formula, case, theory, remark, segregation energy from its most stable site in bulk Ru (negative if bound) (mean per solute atom) [eV]
O solute at an asymmetric (8 9̄ 1 5)/(4 3̄ 1̄ 1̄5) boundary (θ = 86°) in HCP Ru, "lowest arrangement found, 1.93 solute atoms per nm²", r²SCAN, not checked against measurements; the solute changed the boundary's structure, -2.76